According to DFT-HSE06, Cd substituting for Hg (2-fold site) in Hg2OCl in P-1 (1 in 16) (remark: doubtful: it includes the strain energy of another functional's geometry) has a substitution energy of -1.08 eV.